Simulation summary

According to PBE+D3(BJ), a vanadium-for-Mo substitution in WMoSe₄ (P6̄m2, hexagonal) (-1.2% (0001) epitaxial strain, dopant fraction 1/4) has a substitution energy E_sub of 0.14 eV. At the GGA-PBE level, Al(Si) (12-fold site) in TiSi₂ (C2/c, monoclinic) (1-in-20 replacement) (remark: doubtful: it includes the strain energy of another functional's geometry) shows a substitution energy E_sub of 0.10 eV. At the MACE-MPA-0 (machine-learned potential) level, In(Mg) in KMgScN₂ (P4̄m2, tetragonal) (1-in-8 replacement) shows a substitution energy E_sub of 1.73 eV. At the LAK level, Cl(S) (site 3 of 3) in WMo₃S₃Se₅ (P3m1, trigonal) (1-in-9 replacement) (remark: doubtful: it includes the strain energy of another functional's geometry) shows a substitution energy E_sub of 0.92 eV.